Simulation summary

Calculations on Ag2Zn5Ga5 in C2/m with DFT (r2SCAN) yield a formation energy per atom of 0.08 eV per atom.